## trigonal Ir2CoAl [P3m1], (11-20)-oriented surface, film thickness 8.1 Å
MACE-MPA-0 (machine-learned potential) results
surface formation energy: 2.16 J/m2

## tetragonal TlHF2 [I4/mcm], (100)-oriented surface, film thickness 11.7 Å
PBEsol results
theoretical bandgap: 3.51 eV

## SrTiF5 [C2/c]
r²SCAN results
max. atomic spin moment ms: 0.759 μ_B

## rhombohedral Sc2InSe [R-3m], (11-20)-oriented surface, film thickness 5.4 Å
PBEsol results
WF: 3.36 eV

## ringwoodite (Mg2SiO4), Ir replacing Si (IrSi), 1/4 substitution
LDA results
remark: doubtful: it includes the strain energy of another functional's geometry
substitution energy E_sub: 10.28 eV

## monoclinic CsCo3O6 [C2/m]
PBEsol results
D(E) averaged from about 0.4 eV below to about 0.4 eV above EF: 0.685 states/eV per atom
spin polarization P close to the Fermi level: -57.41 %
max. atomic spin moment ms: 0.524 μ_B

## beta-Ga2Se3 [Cc], In replacing Ga (InGa) (site 2 of 2), 1/12 substitution
PBEsol results
theoretical largest energy gap near the Fermi level: 1.026 eV
theoretical highest occupied to lowest unoccupied eigenvalue gap: 1.026 eV
lab value: undoped Ga2Se3 (β, Cc): band gap 1.98 eV (300 K, electrical)

## tetragonal SrAu2P [I-4m2]
HSE06 results
remark: doubtful: it includes the strain energy of another functional's geometry
ΔHf: -0.67 eV atom⁻¹